Calculations on A15 Mo3Sn (Pm-3n, no. 223) with LDA yield a D(E) averaged from about 0.4 eV below to about 0.4 eV above E_F of 0.585 states/eV per atom.

With r²SCAN, we obtain for the (110) surface plane of tetragonal Ru2NiAl2 (I4mm, no. 107) (4.2 Å thin film) a mean NN distance of 2.442 Å, a slab thickness between the outermost nuclei of 2.181 Å and a separation of the closest pair of atoms of 2.369 Å.

With r²SCAN, we obtain for a neutral arsenic vacancy in orthorhombic ordered Rb0.5Na2.5As (Immm, no. 71) (32-atom supercell) (remark: doubtful) a total magnetic moment per cell of 0.926 μ_B.

Calculations on a neutral yttrium-on-bismuth antisite defect in tetragonal Y2Ge2Bi (P4/mbm, no. 127) (30-atom supercell, referenced to the pure elements) with LDA (remark: doubtful: it includes the strain energy of another functional's geometry) yield a formation enthalpy of -1.1 eV.

With r²SCAN, we obtain for a neutral indium-on-zinc antisite defect (4-fold site) in tetragonal La2Zn3InAl4 (P-4m2, no. 115) (30-atom supercell, referenced to the pure elements) a formation enthalpy of 0.2 eV.

Calculations on the (001) surface plane of perovskite LuGaO3 (10.3 Å thin film) with TM yield an electron affinity of 3.6 eV.

Calculations on the (10-10) surface of Rb2AuCl (R-3m) (5.4 Å film) with r²SCAN yield a VBM depth below vacuum of 4.5 eV.

Calculations on Ga substituting for Pt in L10 CoPt (P4/mmm) (1 in 16) with PBEsol yield an energy of substitution of -0.4 eV.

Calculations on a silicon-for-aluminum substitution in tetragonal Ni2AlO4 (I4_1/amd, no. 141) (1 out of 4) with HSE06 yield an electron spin polarization in an energy window around E_F of 99.98 % and a total magnetic moment per cell of 13 μ_B.

Calculations on an indium-for-palladium substitution (site 3 of 3) in monoclinic Pd5Sn (C2/m, no. 12) (1 out of 30) with optB88-vdW yield a D(E) averaged from about 0.4 eV below to about 0.4 eV above E_F of 0.625 states/eV per atom.

With HISS, we obtain for the (100) surface plane of tetragonal TaRuCo2 (I4/mmm, no. 139) (9.2 Å thin film) a D(E) averaged from about 0.2 eV below to about 0.2 eV above E_F of 0.488 states/eV per atom.

With r²SCAN, we obtain for a gallium-for-zinc substitution (next to 8 Y and 6 Zn) in monoclinic Y6RhZn5 (C2/m, no. 12) (1 out of 15) a D(E) averaged from about 0.4 eV below to about 0.4 eV above E_F of 0.599 states/eV per atom.

With PET-OMat-S (machine-learned potential), we obtain for orthorhombic AgCu6 (Immm, no. 71) (remark: without LO-TO splitting) a maximum zone-center phonon frequency (no LO-TO splitting) of 233 cm⁻¹.

With r²SCAN, we obtain for the (110) surface plane of tetragonal SrLa2 (I4/mmm, no. 139) (10.6 Å thin film) a work function φ of 2.6 eV.

With PBEsol, we obtain for the (001) surface plane of cubic manganese dioxide (MnO2) (Fd-3m, no. 227) (8.0 Å thin film) (remark: not the ground state) a work function φ of 5.7 eV. When MnO2 (β, P42/mnm) is measured, the work function is 5.38 eV (pyrolytic, n-type, high vacuum after heat treatment).

With r²SCAN, we obtain for Sr2AuAg3Al4 (P-4m2) a D(E) averaged from about 0.4 eV below to about 0.4 eV above E_F of 0.457 states/eV per atom.

With r²SCAN, we obtain for orthorhombic AlGaSiO5 (Cmc2_1, no. 36) (remark: doubtful: two programs disagree under PBEsol) a directionally averaged hole effective mass (harmonic mean) of 1.911 m_0.

Calculations on Ce substituting for La in SrLaRh5As2 (P4/mmm) (1 in 4) with PBEsol yield an energy of substitution of -0.9 eV.

Calculations on α-copper indium diselenide with r2SCAN0 yield a theoretical width of the largest electronic gap close to E_F of 1.574 eV and a theoretical energy separation between the highest filled and lowest empty states of 1.574 eV. Experiment gives it a band gap of 1.02 eV (chalcopyrite, approximate).

Calculations on a thin (110)-oriented layer of Sr2PdCuAs4 (thickness ≈ 8 Å, indices referred to the ordered cell) with PBEsol yield a theoretical VBM–CBM gap of 0.0 eV.

With r²SCAN, we obtain for the (100) surface plane of tetragonal TaNb4Si3 (I4/mcm, no. 140) (10.0 Å thin film) a mean NN distance of 2.591 Å, a slab thickness between the outermost nuclei of 9.075 Å and a separation of the closest pair of atoms of 2.540 Å.

With r²SCAN, we obtain for the (001) surface of Hf2Ta3 (C2/m) (8.7 Å film) a surface energy of 2.2 J/m2.

With r²SCAN, we obtain for TiTaMn (I4mm) a volume per atom of 15 Å³/atom.

Calculations on the (010) surface plane of orthorhombic AuGaSe2 (Pna2_1, no. 33) (8.5 Å thin film) with v2-sregTM yield a VBM depth below vacuum of 5.8 eV.